First-principles data

Formula, Space group, System, Theory, Remark, Result, measured
InGa2AlP4, No. 156, -, DFT-HSE06, -, calculated widest gap near the Fermi level 1.882 eV; calculated gap between filled and empty levels 1.882 eV, -
wurtzite GaAs, P63mc, "S substituting for As, 1 in 24", DFT-HSE06, -, calculated widest gap near the Fermi level 1.194 eV; calculated gap between filled and empty levels 0.000 eV, undoped GaAs (phase not stated): band gap = 1.43 eV (near room temperature)
Cs2KNa3I6, No. 8, -, DFT-r2SCAN, -, mean distance from K to its 6 nearest neighbours 3.488 Å; mean distance from Na to its 6 nearest neighbours 3.321 Å, -
HfTi6SiC4, No. 187, "Ag atom occupying a Ti lattice site (Ag_Ti) (site 2 of 3), site fraction 1/24", DFT-PBEsol, -, substitution energy 2.98 eV, -
HfSnS2Te2, No. 156, "As atom occupying a Te lattice site (As_Te) (site 4 of 4), site fraction 1/12", DFT (LDA), -, density of states within about 0.4 eV of the Fermi level 0.321 states/eV per atom, -
Ba3SrNb2O9, No. 164, "Se atom occupying a Nb lattice site (Se_Nb), site fraction 1/4", HISS, -, calculated widest gap near the Fermi level 2.029 eV; calculated gap between filled and empty levels 1.775 eV; net spin moment of the cell 1 μB; largest spin moment on one atom 0.168 μB, -
GaAl5, P-6m2, "In substituting for Ga, 1 in 4", DFT-PBEsol, -, density of states within about 0.4 eV of the Fermi level 0.392 states/eV per atom, -
Sc6MnAs2, P-62m, "neutral H interstitial, 27-atom cell, from the pure elements", DFT-PBEsol, -, defect formation energy -0.79 eV, -
Sc5Ti3As8, No. 8, -, DFT-r2SCAN, -, density of states within about 0.4 eV of the Fermi level 0.438 states/eV per atom; energy of mixing from ScAs and TiAs in the P63/mmc structure 40.49 meV/atom, -
xenotime-type holmium arsenate(100) surface, -, slab thickness = 10.6 Å, SevenNet-l3i5 (machine-learned potential), -, surface energy 0.53 J/m2, -
ZnMn3O7, No. 148, "Cd atom occupying a Zn lattice site (Cd_Zn), site fraction 1/4", GAM, not the ground state, calculated widest gap near the Fermi level 1.185 eV; calculated gap between filled and empty levels 1.185 eV, -
LaZrNO2, Pnma, "S substituting for N, 1 in 8", DFT-HSE06, -, substitution energy 0.88 eV, -
NaScPb2O6, No. 146, -, DD-PBE0, -, calculated widest gap near the Fermi level 2.213 eV; calculated gap between filled and empty levels 2.213 eV, -
RbSb2Se4, No. 2, "S atom occupying a Se lattice site (S_Se) (site 3 of 4), site fraction 1/24", r2SCAN+D3(BJ)-ATM, -, substitution energy -0.19 eV, -
Ba2GaSn6(110) surface, No. 225, slab thickness = 14.4 Å, HSEsol, -, calculated band gap 0.00 eV, -
ordered Ta0.5Nb0.5W2, No. 164, "Pb atom occupying a Ta lattice site (Pb_Ta), site fraction 1/6", DFT-r2SCAN, -, lattice constant a 4.541 Å; lattice constant c 5.581 Å; mean distance from the doped site to its 8 nearest neighbours 2.844 Å; change in volume per atom 0.967 %, -